Simulation summary

Ge–Si bond oxidation by aqueous H2O2/HCl in the Ge(SiH3)2(OH)-SiH3 cluster model of SiGe, 3 more explicit waters, c(etchant) = 1 mol/L, etchant preassembled, oxidation in multiple steps
functional: ωB97M-V/C-PCM//B3LYP-D4
remark: this method missed its lab check; ωB97M-V's barriers for Ge and SiGe are far above those from measured etch rates
maximum Gibbs energy rise from the reactants or any minimum to a later transition state at 25 °C: 80.7 kJ mol⁻¹
log₁₀(k_TST/s⁻¹) per bond (25 °C, [preassociated etchant] = 1 M): -1.3

Cl GB diffusion in fcc Ir (along the Σ3(112)[1-10] STGB)
functional: RPBE
remark: the same calculation in r2SCAN missed its lab check
Cl_Ir–V_Ir pair migration barrier along [1-10]: 2.00 eV
Cl_Ir–V_Ir pair migration barrier along [11-1]: 2.08 eV
activation energy for migration of the Cl interstitial or interstitialcy along [1-10]: 0.95 eV
activation energy for migration of the Cl interstitial or interstitialcy along [11-1]: 2.68 eV

gaseous Co(OMe), name: methoxocobalt
functional: binary-encounter-Bethe (BEB) theory on Hartree-Fock orbitals with an ωB97M-V threshold
remark: not checked against measurements; its ionization threshold is unsure; a ground state's spin is unsure; spin-contaminated
Maxwellian-averaged ionization rate coefficient at an electron temperature of 2 eV: 5.6e-16 m³/s
Maxwellian-averaged ionization rate coefficient at an electron temperature of 3 eV: 3.1e-15 m³/s
Maxwellian-averaged ionization rate coefficient at an electron temperature of 5 eV: 1.5e-14 m³/s

amorphous mixed oxide of indium, gallium and zinc in the atomic proportions 10:1:1, O atom (neighbours In at 2.05 Å (which has 6 O), In at 2.10 Å (5 O), In at 2.10 Å (5 O); 2.07 Å from the defect) at an O vacancy (charge +2; the missing O was bonded to 3 In; nearest metals In at 1.8 Å, In at 2.4 Å, In at 2.5 Å, In at 3.2 Å and In at 3.3 Å), spectral broadening 1 eV, measured ZnO peak used as the energy calibration standard
functional: LAK with a full core hole on r2SCAN geometries
remark: such values missed their lab check; a learned potential made the glass
oxygen K-edge absorption peak energy (5th of 6 peaks): 542.6 eV
oxygen K-edge absorption peak energy (6th of 6 peaks): 545.9 eV

baddeleyite-type hafnium(IV) oxide, pair made of a La dopant on a Hf site and a C dopant on an O site (LaHf–CO), charge state +3, 3-fold coordinated O site, C1 symmetry
functional: RPBE at r2SCAN's lattice
mean C–O distance (defect C to 2 O neighbours): 1.321 Å

hexagonal vanadium aluminium carbide (V2AlC) (P6_3/mmc), V_Al–N complex, N adjacent to 2 Al and 2 V
functional: DFT-r2SCAN
closest N-Al contact: 1.91 Å
closest N-V contact: 1.95 Å
off-centre distance of nitrogen from the closest ideal aluminum site (vacated): 1.53 Å

β-gallium sesquioxide (C2/m), pair made of an O-site vacancy and a C dopant on an O site (VO–CO), 4-fold Ga-coordinated O site (mean distance 2.01 Å) and 3-fold Ga-coordinated O site (mean distance 1.87 Å), total magnetic moment 0 μB for q = +2 and 1 μB for q = +1, metastable configuration for q = +1
functional: DD-r2SCAN + one-dimensional multiphonon theory with HSE06 coupling
remark: one charge is never the lowest (negative U); one vibration describes it poorly; from an extrapolated curve; other routes probably dominate; near or past the s-wave limit, so it only shows fast capture; such values missed their lab check badly, and real capture can be far faster
direct non-radiative multiphonon capture cross-section for electrons at room temperature, defect initially in charge state +2: 3.1e-12 cm²

clean Ru(0001), surface Ru atom (bonded to 9 Ru, and to 2 C of the adsorbate; 0.1 Å above the adsorbate-free surface's top heavy atom) beside intact adsorbed CoCp2, coverage 0.99 × 10¹⁴ cm⁻²
functional: r2SCAN on r2SCAN+rVV10 geometries
remark: may be in another magnetic state
Bader charge on Ru in the ground state: 0.02 e
Ru Bader charge (core-hole state, incl. hole charge): -0.24 e